DFT results

monoclinic Ge2SiH2SeCl2 [P2_1/c], (0 0 1) face
functional: r2SCAN+rVV10
surface energy σ: 0.08 J m⁻²

Ca4Sn3S5 [I4/mmm]
functional: r2SCAN+rVV10
calculated energy band gap: 0.00 eV

orthorhombic MnNiMgF6 [Pmn2_1]
functional: r2SCAN+U
ΔE_f: -3.03 eV atom⁻¹

MgHfS3 [R3c], temperature: 300
functional: DFT (r2SCAN)
c-axis lattice thermal conductivity at 300 K from the Boltzmann transport equation with r2SCAN: 4.35 W/m-K